crystal  symmetry  method  computed band gap [eV]
In2Ba5P6  No. 55  hybrid DFT (HSE06)  0.71